Task: estimate the r2SCAN result for monoclinic In4Sn (C2/m) (biaxially strained by +1.5% in the (001) plane, cell otherwise fixed) (remark: doubtful).
Answer: largest In–ligand distance in the first coordination shell 3.762 Å

Task: estimate the HSE06 result for monoclinic In2GaAlAs3P (Cm) (ε_biax = +2% in the (001) plane).
Answer: largest In–ligand distance in the first coordination shell 2.667 Å and perpendicular strain ε⊥ along the (001) normal -1.574 %

Q: What does r2SCAN give for In5As2Sb3 (Imm2)?
A: The largest In–ligand distance in the first coordination shell is 2.839 Å.

Q: What does r2SCAN give for monoclinic In2ZrF6 (C2/m) (under uniaxial strain of +2% in the [100] direction)?
A: The largest In–ligand distance in the first coordination shell is 2.582 Å and the mean transverse strain ε_trans is -0.414 %.

Task: estimate the HSE06 result for monoclinic InAl3AsSb3 (Cm) (ε_biax = +2% in the (001) plane).
Answer: largest In–ligand distance in the first coordination shell 2.836 Å and perpendicular strain ε⊥ along the (001) normal -1.555 %

Q: What does r2SCAN give for La3In2 (Immm)?
A: The largest In–ligand distance in the first coordination shell is 3.481 Å.

Q: What does HSE06 give for monoclinic InGaAl2P2Sb2 (P2) (ε_biax = +2.4% in the (001) plane)?
A: The largest In–ligand distance in the first coordination shell is 2.762 Å and the perpendicular strain ε⊥ along the (001) normal is -2.309 %.

Q: What does r2SCAN give for orthorhombic InAlPAs (Pmm2)?
A: The largest In–ligand distance in the first coordination shell is 2.607 Å.

Q: What does PBEsol give for orthorhombic In2TeS (Pmn21) (under uniaxial strain of +1.2% in the [001] direction)?
A: The largest In–ligand distance in the first coordination shell is 2.882 Å and the mean transverse strain ε_trans is -0.669 %.

Q: What does r2SCAN give for orthorhombic InB4N5 (Imm2) (at 4.5 GPa)?
A: The largest In–ligand distance in the first coordination shell is 2.051 Å and the dilatation ΔV/V is -1.427 %.

Task: estimate the r2SCAN result for orthorhombic InGa3N4 (Amm2) (ε_biax = -2% in the (001) plane).
Answer: largest In–ligand distance in the first coordination shell 2.107 Å and perpendicular strain ε⊥ along the (001) normal 2.233 %

Q: What does r2SCAN give for orthorhombic YInO3 (ε_biax = -1.6% in the (010) plane)?
A: The largest In–ligand distance in the first coordination shell is 2.246 Å and the perpendicular strain ε⊥ along the (010) normal is 2.345 %.